compound	space group	case	theory	result
orthorhombic Fe2Co	Fmmm	(010) slab, 4.0 Å film	PBEsol	average nearest-neighbour interatomic distance 2.357 Å; distance between the top and bottom atomic planes of the slab 1.944 Å; minimum atomic pair distance r_min 2.287 Å
BaCl2	-	(10-10) film, about 14 Å thick, with I for the outermost Cl	PBEsol	average nearest-neighbour interatomic distance 3.088 Å; geometric thickness (center to center of the outermost atoms) 13.65 Å; distance from a substituted site to the nearest host atom in the film 3.323 Å
trigonal TiWTaC3	P3m1	(11-20) slab, 7.7 Å film	PBEsol	average nearest-neighbour interatomic distance 2.081 Å; distance between the top and bottom atomic planes of the slab 6.364 Å; minimum atomic pair distance r_min 2.009 Å
hexagonal LiCu2Cd	P6_3/mmc	(10-10) slab, 7.3 Å film	PBEsol	average nearest-neighbour interatomic distance 2.463 Å; distance between the top and bottom atomic planes of the slab 5.968 Å; minimum atomic pair distance r_min 2.372 Å
Ga4SeS3	Cm	sheet, 2 layers	r2SCAN+D3(BJ)	average nearest-neighbour interatomic distance 2.347 Å; geometric thickness (center to center of the outermost atoms) 12.59 Å; average interlayer distance d 7.871 Å
W6C5	C2/m	(110) surface, 8.7 Å film	PBEsol	average nearest-neighbour interatomic distance 2.022 Å; distance between the top and bottom atomic planes of the slab 7.596 Å; minimum atomic pair distance r_min 1.955 Å
orthorhombic ordered Ge0.5Si0.5O2	Cmmm	(010) slab, 15.3 Å film	PBEsol	average nearest-neighbour interatomic distance 1.802 Å; distance between the top and bottom atomic planes of the slab 14.64 Å; minimum atomic pair distance r_min 1.702 Å
Hf3ZrS5Se3	Pm	sheet, 2 layers	r2SCAN+D3(BJ)	average nearest-neighbour interatomic distance 2.569 Å; geometric thickness (center to center of the outermost atoms) 9.272 Å; average interlayer distance d 6.051 Å
rhombohedral ordered NaCl0.8Br0.2	R-3m	(11-20) slab, 8.0 Å film	PBEsol	average nearest-neighbour interatomic distance 2.722 Å; distance between the top and bottom atomic planes of the slab 6.474 Å; minimum atomic pair distance r_min 2.688 Å
rutile VO2	P42/mnm	(001) surface, 7.0 Å film	PBEsol	average nearest-neighbour interatomic distance 1.822 Å; distance between the top and bottom atomic planes of the slab 5.597 Å; minimum atomic pair distance r_min 1.761 Å
trigonal ordered Ga0.25Al0.75N	P3m1	(11-20) slab, 4.7 Å film	PBEsol	average nearest-neighbour interatomic distance 1.835 Å; distance between the top and bottom atomic planes of the slab 3.262 Å; minimum atomic pair distance r_min 1.792 Å
β-Sn3N4	P6_3/m	(0001) slab, 6.9 Å film	PBEsol	average nearest-neighbour interatomic distance 2.062 Å; distance between the top and bottom atomic planes of the slab 7.337 Å; minimum atomic pair distance r_min 2.046 Å
CrB-type ScSi	Cmcm	(001) surface, 10.9 Å film	PBEsol	average nearest-neighbour interatomic distance 2.563 Å; distance between the top and bottom atomic planes of the slab 9.347 Å; minimum atomic pair distance r_min 2.360 Å
hexagonal TaNb5N6	P-62m	(10-10) slab, 8.9 Å film	PBE	average nearest-neighbour interatomic distance 2.162 Å; distance between the top and bottom atomic planes of the slab 7.232 Å; minimum atomic pair distance r_min 2.062 Å
CdI2-type CoO2	-	freestanding sheet, 2 layers	r2SCAN+D3(BJ)	average nearest-neighbour interatomic distance 1.857 Å; geometric thickness (center to center of the outermost atoms) 6.210 Å; average interlayer distance d 4.341 Å
monoclinic ordered GeS0.5Te0.5	Cm	(010) slab, 9.9 Å film	PBEsol	average nearest-neighbour interatomic distance 2.509 Å; distance between the top and bottom atomic planes of the slab 8.136 Å; minimum atomic pair distance r_min 2.285 Å